Mg2CdZn3O6 in C2 by B3LYP (remark: doubtful: it includes the strain energy of another functional's geometry) => E_mix (ref. CdZnO₂ and MgZnO₂, both P4̄m2) 3.747 meV atom⁻¹